| Formula | Symmetry | Method | Density of states effective mass for electrons [m_0] | Effective conduction band density of states (300 K) [cm⁻³] | Energy distance from the lowest conduction band to the next [eV] | m_h* [m_0] | Density of states effective mass of holes [m_0] | Valence-band effective DOS at 300 K [cm⁻³] |
|---|---|---|---|---|---|---|---|---|
| CaSiF6 | No. 225 | r²SCAN | 0.64 | 1.3e+19 | 1.62 | 6.2 | 23 | 2.8e+21 |